According to DFT (PBEsol), tetragonal Co2CsP2 [I4/mmm] (uniaxial [001] strain of +1.6%) (remark: without LO-TO splitting) has a maximum zone-center phonon frequency (no LO-TO splitting) of 400 cm⁻¹.